a calculation of masses (PBEsol's bands fitted to HSE06's, with spin-orbit coupling) predicts that BaZnGeSe4 in I222 (carriers: electrons) has a smallest HSE06 direct gap between the first and second conduction bands near the band edge of 2.15 eV.
a calculation of masses (PBEsol's bands fitted to HSE06's, without spin-orbit coupling) gives trigonal LiSi7S in P-3m1 (carriers: electrons) a smallest HSE06 direct gap between the first and second conduction bands near the band edge of 0.14 eV.
a calculation of masses (PBEsol's bands fitted to HSE06's, without spin-orbit coupling) predicts that monoclinic ZrSeS2 in P21/m (carriers: electrons) has a smallest HSE06 direct gap between the first and second conduction bands near the band edge of 0.28 eV.
a calculation of masses (PBEsol's bands fitted to HSE06's, with spin-orbit coupling only for holes) gives Li4AgCl5 in I4/mmm (carriers: both) a smallest HSE06 direct gap between the first and second conduction bands near the band edge of 2.16 eV, a direction-averaged hole mass from HSE06 of 0.55 m₀, a hole mass m_h along the lowest-mass direction with the HSE06 hybrid functional of 0.37 m₀, a density of states effective mass of holes calculated with the HSE06 hybrid functional of 1.80 m₀, an assured HSE06 hole DOS effective mass of 1.80 m₀ and a HSE06 hole complexity factor of 5.9.
a calculation of masses (PBEsol's bands fitted to HSE06's, with spin-orbit coupling only for holes) predicts that orthorhombic CaNaIBr2 in Cmcm (carriers: both) has a smallest HSE06 direct gap between the first and second conduction bands near the band edge of 0.60 eV, a direction-averaged hole mass from HSE06 of 1.07 m₀, a hole mass m_h along the lowest-mass direction with the HSE06 hybrid functional of 0.39 m₀, a largest principal hole effective mass (HSE06) of 35.06 m₀, a density of states effective mass of holes calculated with the HSE06 hybrid functional of 2.46 m₀ and an assured HSE06 hole DOS effective mass of 1.93 m₀.
HSE06 predicts that rock-salt ZnO (remark: or more) has a smallest HSE06 direct gap between the first and second conduction bands near the band edge of 3.00 eV and a minimum vertical separation between the two lowest conduction bands near the CBM (HSE06, up to 5 eV) of 5.00 eV.